* near-interfacial oxygen vacancy in the HfO2/Ge(001) system, 1.1 Å into the amorphous HfO2 from interface 2, the lower (001) face of Ge against HfO2, at a site bonded to 1 Ge + 1 Hf, Fermi level at the VBM of Ge, against O2 molecules: HSE06 hybrid DFT (remark: one site in one model; not checked against measurements) formation energy for a defect charge of -1 4.84 eV, formation energy for a defect charge of -2 6.23 eV
* amorphous phase of In-Ga-Zn-O with 1:3:6 cation stoichiometry, O atom (bonded to 1 In and 3 Zn at 1.85 to 2.18 Å), defect-free, quenched sample 8: r2SCAN meta-GGA (remark: such values missed their lab check; a learned potential made the glass) ¹⁷O C_Q -1.59 MHz, quadrupolar asymmetry parameter η_Q 0.75
* diamond cubic Si (space group Fd-3m), Cl on Si's site, charge 0, spin 1/2, about C1 symmetry: r2SCAN on HSE06 geometries (remark: may be spin-contaminated) net spin magnetization summed over all Cl sites 0.06 electrons, net spin magnetization summed over all Si sites 0.94 electrons
* bare β-Ga2O3 (010) surface, surface Ga atom (bonded to 3 O, and to N of the adsorbate; 0.1 Å below the adsorbate-free surface's top heavy atom) beside intact adsorbed aniline, coverage 0.73 per nm²: PBEsol ΔSCF on r2SCAN+rVV10 geometries (remark: its lab check passed, but had no case like this; the surface is metastable, as it has a lower form; its calibration, in a metal, may not carry over) Ga 2p3/2 binding energy (referenced to the vacuum level of the adsorbate-free surface, calibrated to one measured line) 1122.82 eV
* interstitial O atom close to the interface between SiO2 and 4H-SiC(11-20), 1.1 Å into the 4H-SiC from interface 2, bonded to 2 Si at charge 0, bonded to 2 Si at charge -2, Fermi level at the VBM of 4H-SiC, against O2 molecules: r2SCAN meta-GGA (remark: one site in one model; its rebonding leaves an atom further out short of a bond; its depth differs with its charge; not checked against measurements) formation energy for a defect charge of -1 1.55 eV
* pristine Ir(111), Ti atom (bonded to 4 Br, and to 4 Ir of the surface) of intact adsorbed TiBr4, coverage 0.98 per nm²: r2SCAN ΔSCF on r2SCAN+rVV10 geometries (remark: not checked against measurements; less sure for a transition metal in a compound) work-function-corrected Ti 2p3/2 binding energy shift vs. Ti with 4 bonded Br neighbours in TiBr4 vapour (Φ of the adsorbate-free surface added) -3.47 eV, initial-state Ti 2p3/2 binding energy shift (vs. Ti bound to 4 Br in gaseous TiBr4, work function of the adsorbate-free surface added) -0.55 eV, final-state (FS) term of the Ti 2p3/2 CLS (ref. Ti bound to 4 Br in TiBr4 gas, adsorbate-free surface WF added) -2.92 eV
* wurtzite GaN (space group P63mc), Fe on Ga's site next to Li on Ga's site, charge -1, spin 3, about Cs symmetry, nucleus: Ga with 4 N at 1.94 to 1.95 Å, 3.21 Å from the atom with the most spin, mean of 2 alike: PBEsol on HSE06 geometries (remark: a state with opposed spins is lower; not HSE06's ground state; not a gapped ground state in this method) ⁶⁹Ga nuclear quadrupole coupling eQV_zz/h -2.40 MHz, net unpaired spin inside the atomic Voronoi polyhedron 0.014 electrons
* monoclinic hafnium dioxide, vacancy–hydrogen complex (Vac(O)–H(i)), on the O site with 4 Hf neighbours at a mean 2.20 Å, net spin 1 μB at charge 0 and 0 μB at charge -1, in a metastable form at charge 0: HISS (remark: one charge is never the lowest (negative U); one vibration describes it poorly; such barriers missed their lab check, and real ones can be far lower) electron capture barrier E_b (classical, CCD, initial charge state q = 0) 0.04 eV, electron capture barrier from Marcus theory (initial charge state 0) 0.03 eV
* TiAlN2 (space group I4_1/amd), sulfur trapped by the aluminum vacancy, S next to 2 N, one Ti atom moved from its own site to a site of Al, including the vacancy's formation, S taken from H2S with release of H2, removed Al referred to the pure element: r2SCAN meta-GGA (remark: not checked against measurements) solution energy E_sol excluding zero-point energy 6.28 eV, ZPE-corrected solution energy 6.22 eV
* the aqueous equilibrium [TaO(C3H2O4)(OH)2(H2O)]⁻ + C3H4O4 ⇌ [Ta(C3H2O4)(C3H3O4)(OH)3]⁻ + H2O, ligand, in any protonation state: malonate: ωB97M-V/C-PCM//B3LYP-D4 with no outer waters (remark: not checked against measurements, and ωB97M-V/SMD's mean absolute error on binding constants is 9.3 log units) log10(K_eq) at T = 25 °C 5.0
* amorphous InGaZnO4 quenched at 3 K/ps, O atom (of those within 4 Å) whose 1s level changes most at an O vacancy (charge 0): r2SCAN with a full core hole (remark: such values missed their lab check; a learned potential made the glass; some sites may ionize in a larger cell; some sites include a lasting rearrangement of the glass) onset energy E_onset of the O K absorption edge at 0.25 Mb (average of 31 site values, 1 eV broadening, calibrated against the measured ZnO peak) 531.87 eV, min E_onset of the O K edge (31 sites, σ_abs = 0.25 Mb, broadening 1 eV, aligned to exp. ZnO peak) 531.04 eV, maximum O K-edge absorption onset over 31 sites (cross-section threshold 0.25 Mb, 1 eV broadening, calibrated to the measured ZnO peak) 533.02 eV, 1σ dispersion in the onset position of the oxygen K absorption edge over 31 sites 0.50 eV, mean O K-edge leading-edge position at 0.25 Mb for the 5 sites with 1 In and 2 Ga in the first coordination shell (1 eV broadening, calibrated to the experimental ZnO peak position) 532.07 eV
* hydroxylated wurtzite ZnO(0001), with 5.6 bridging OH per nm², C atom (bonded to 2 H and C, and to O of the surface) of intact adsorbed C2H4, coverage 0.92 per nm²: r2SCAN ΔSCF on r2SCAN+rVV10 geometries (remark: the slab has an unscreened polarization field; the slab's own field lowers the top's lines by roughly 0.2 eV against the substrate's; a bond of the surface opens) C 1s binding energy (referenced to the vacuum level of the adsorbate-free surface, calibrated to one measured line) 289.42 eV
* tetragonal (P42/nmc) HfO2 co-doped with 3.12 at.% La and 3.12 at.% V (cation basis), stress-free, one quasi-random Hf30LaVO64 cell: DFT (PBEsol) (remark: the same calculation in r2SCAN+rVV10 missed its lab check; the tetragonal cell is distorted, and is tetragonal only on average) E − E_Pca2_1 23.7 meV per formula unit
* reaction Al(EtCp)Cl* → AlCl* + (EtCp)* on Al-terminated NiAl(100): r2SCAN+rVV10//rev-vdW-DF2 (remark: the same calculation in rev-vdW-DF2 missed its lab check; an adsorbate's ring lies on the surface, and has nearly left its metal; the barrier may be far too high, as the path may not begin at the reactant's lowest pose; no saddle, as the path falls straight to the products) activation energy along the proposed path, from the adsorbed reactant 0.56 eV
* amorphous phase of In-Ga-Zn-O with 2:3:1 cation stoichiometry, O atom (bonded to 1 In and 2 Ga; 2.34 Å from the defect) at an O vacancy with one H 2.9 Å away (charge -1; as H on metal; the missing O was bonded to 1 In and 2 Ga; the metals nearest to the vacant site are Ga at 1.4 Å, Ga at 1.6 Å, In at 2.2 Å, Ga at 2.8 Å and Ga at 3.5 Å): r2SCAN meta-GGA (remark: not checked against measurements; a learned potential made the glass; metals trap two of the electrons, and in HSE06 such forms are almost never as stable as charge +1; without the cell's charged background, about 0.2 eV higher per unit of positive charge; with the core hole its sign may differ) initial-state ΔBE(O 1s) vs. the O mean in the defect-free film -0.19 eV, initial-state ΔBE(O 1s) vs. the same atom without the defect -0.47 eV
* hydroxylated monoclinic ZrO2(-111) with 4.5 bridging OH/nm², reaction O-H* + ZrBr4 → O-ZrBr3* + HBr (first ligand exchange), 1.33 nm² cell: rev-vdW-DF2//r2SCAN+rVV10 (remark: not checked against measurements) adsorption energy before reaction, E(adsorbed) − E(separated) -2.60 eV, overall reaction energy, from separated reactants to separated products -1.62 eV, product-complex energy relative to the separated reactants (products adsorbed, not yet desorbed) -2.26 eV, energy required to desorb the gaseous product 0.64 eV
* amorphous oxide of In and Zn in the atomic ratio 2:1, In atom (bonded to 4 O; to 5 O without the defect; 2.78 Å from the defect) at an O vacancy (charge +2; the missing O was bonded to 3 In and 1 Zn; nearest metals In at 2.3 Å, Zn at 2.4 Å, In at 2.7 Å, In at 2.8 Å and In at 3.0 Å): HSE06 on r2SCAN geometries (remark: such values missed their lab check, which had only other elements; a learned potential made the glass; includes a lasting rearrangement of the glass) ¹¹⁵In quadrupole coupling C_Q (eQV_zz/h) -281 MHz
* (001)-oriented polar orthorhombic Hf0.5Zr0.5O2 (space group Pca2_1) between short-circuited (110)-oriented molybdenum electrodes, 8 cation planes thick, ordered alloy, bcc Mo strained to fit the film, single domain, polarization counted from cubic fluorite, with Ge in place of all the outermost cations at its top interface, polarized away from the top interface: RPBE on r2SCAN+rVV10 geometries (remark: not checked against measurements; an interface reacted; the film became distorted at an interface) ΔΦ_Bn (top interface, vs. stoichiometric interface) 1.06 eV
* amorphous phase of In-Ga-Zn-O with 1:2:1 cation stoichiometry, O atom (bonded to 2 In, 1 Ga and 1 Zn at 1.86 to 2.35 Å), defect-free, quenched sample 6: HSE06 on r2SCAN geometries (remark: such values missed their lab check; a learned potential made the glass) ¹⁷O C_Q -3.60 MHz
* the reaction Ru(chd)(CO)3* → Ru(cyclo[CH2CHCHCHCHCH])(CO)3* + H* on Ru(10-15), chd: 1,3-cyclohexadiene: RPBE//rev-vdW-DF2 (remark: the barrier may be far too high, as the path may not begin at the reactant's lowest pose; it probably has a faster way to split) forward activation barrier from the adsorbed reactant 1.72 eV
* α-aluminium oxide, carbon–germanium complex (CAl–GeAl), charge -1, spin 1/2, about C3 symmetry, nucleus: Al with 6 O at 1.84 to 2.00 Å, 4.4 Å from the atom with the most spin, mean of 3 alike: PBEsol on HSE06 geometries (remark: this charge is never the stable one; the isotropic part lacks core polarization) ²⁷Al Fermi contact coupling A_iso 9.56 MHz, axial part b of the aluminum-27 hyperfine interaction (A∥ = A_iso + 2b) 0.61 MHz
* magnesia (space group Fm-3m), bismuth incorporated on the magnesium sublattice (BiMg), charge +3, no free-carrier scattering, 1e20 defects/cm³: r2SCAN + T-matrix and Boltzmann transport (remark: this method missed its lab check on dopants that give free carriers; the defect's scattering is probably a little low) κ_L (300 K, boundary MFP 20 nm) 14.7 W/m-K, κ_L (300 K, boundary MFP 100 nm) 21.0 W/m-K, κ_L (300 K, boundary MFP 1000 nm) 26.3 W/m-K
* amorphous phase of In-Ga-Zn-O with 3:1:2 cation stoichiometry, In atom (with a share of the trapped electrons; neighbours O at 2.23, 2.34, 2.36 and 2.60 Å; nearest metal In at 3.09 Å; 1.5 Å from the defect) at an O vacancy with one H 4.4 Å away (charge -1; as H on metal; the missing O was bonded to 3 In; the metals nearest to the vacant site are In at 1.5 Å, In at 2.2 Å, Ga at 2.5 Å, In at 2.7 Å and In at 3.5 Å): r2SCAN meta-GGA (remark: such values missed their lab check, which had only other elements; a learned potential made the glass; it may ionize in a larger cell; metals trap two of the electrons, and in HSE06 such forms are almost never as stable as charge +1; includes a lasting rearrangement of the glass) ¹¹⁵In quadrupole coupling C_Q (eQV_zz/h) -292 MHz, quadrupolar asymmetry parameter η_Q 0.61
* cubic diamond (carbon), aluminum–magnesium complex (AlC–MgC), charge 0, spin 1/2, about Cs symmetry, nucleus: C with 4 C at 1.53 to 1.55 Å, 2.43 Å from the atom with the most spin, mean of 2 alike: r2SCAN on HSE06 geometries net unpaired spin inside the atomic Voronoi polyhedron 0.019 electrons
* amorphous phase of In-Ga-Zn-O with 1:4:1 cation stoichiometry, O atom (bonded to 3 Ga; 3.59 Å from the defect) at an O vacancy holding one H (charge +1; as H on metal; the missing O was bonded to 1 In, 1 Ga and 1 Zn; nearest metals Ga at 2.1 Å, Zn at 2.1 Å, In at 2.7 Å, Ga at 2.7 Å and Zn at 3.1 Å): r2SCAN meta-GGA (remark: not checked against measurements; a learned potential made the glass; without the cell's charged background, about 0.2 eV higher per unit of positive charge; with the core hole its sign may differ) initial-state ΔBE(O 1s) vs. the O mean in the defect-free film 0.14 eV, initial-state ΔBE(O 1s) vs. the same atom without the defect 0.17 eV
* amorphous phase of In-Ga-Zn-O with 5:1:6 cation stoichiometry, O atom (bonded to 4 In; to 3 In without the defect; 3.47 Å from the defect) at an O vacancy with one H 3.7 Å away (charge -1; as H on metal; the missing O was bonded to 2 In and 2 Zn; the metals nearest to the vacant site are Zn at 1.8 Å, In at 2.0 Å, Zn at 2.3 Å, In at 2.7 Å and In at 3.4 Å): r2SCAN meta-GGA (remark: not checked against measurements; a learned potential made the glass; it may ionize in a larger cell; metals trap two of the electrons, and in HSE06 such forms are almost never as stable as charge +1; without the cell's charged background, about 0.2 eV higher per unit of positive charge; with the core hole its sign may differ) initial-state ΔBE(O 1s) vs. the O mean in the defect-free film -0.34 eV, initial-state ΔBE(O 1s) vs. the same atom without the defect -0.12 eV
* low quartz (silicon dioxide), fluorine–magnesium complex (FO–MgSi), net spin 1 μB at charge 0 and 0 μB at charge -1: DD-r2SCAN (remark: such values missed their lab check) vertical emission energy for radiative capture of an electron by the defect in charge state 0 5.17 eV, E_abs for electron photoemission to the conduction band from q = -1 (vertical) 8.41 eV, classical (Franck-Condon) emission energy for radiative hole capture at charge -1 2.17 eV, vertical optical ionization energy, hole to the valence band, initial charge state 0 5.41 eV
* Mo atom inserted into amorphous ZrSiO4, charge +3, Fermi level at mid-gap, mean over cells' lowest sites: DD-PBE0 on r2SCAN geometries (remark: not checked against measurements; a learned potential made the glass) solution energy referenced to the isolated Mo atom -4.68 eV
* bare (010) surface of NiSi (space group Pnma, b < a and b < c), C atom (bonded to 3 H and N; one of 6 alike) of intact adsorbed ZrCp(NMe2)3, coverage 0.44 per nm²: PBEsol ΔSCF on r2SCAN+rVV10 geometries (remark: not checked against measurements; the thin slab distorts; the surface is metastable, as it has a lower form; partly dissociated, with a bond stretched by over 18%; a charge-transfer final state, so the main line may lie higher) C 1s BE shift (adsorbate-free surface WF added, ref. C bonded to 3 H and N in ZrCp(NMe2)3 gas) -0.01 eV
* Ge, substitutional Er dopant, charge state +1, off-center Er, free-carrier scattering neglected, defect concentration 1×10²⁰ cm⁻³: r2SCAN + T-matrix and Boltzmann transport (remark: this method missed its lab check on dopants that give free carriers; rough, as its electronic state depends on the k-points; sensitive to a small gap between the defect's levels; its structure depends on the supercell's size) decrease in the lattice contribution to the thermal conductivity at 300 K 61 %, Δ(1/κ) at 300 K 26 m K/kW
* the reactant complex of the gas-phase ligand exchange Ta(CH3)3Cl2 + AlCl3 → Ta(CH3)2Cl3 + Al(CH3)Cl2, singlet: PBE0-D3(BJ)//ωB97X-D3(BJ) (remark: not checked against measurements) relative enthalpy ΔH at 298 K (isolated reactants taken as zero) -71.9 kJ/mol
* diffusion of the pair of substitutional Cl and a vacancy on N sites along the Σ7 (21-30) twin boundary in WC-type TaN: RPBE (remark: not checked against measurements; not relaxed in its magnetic state) minimum migration barrier over directions, relative to the bulk value -0.13 eV, migration barrier in the easiest direction minus the bulk's, plus the segregation energy -5.08 eV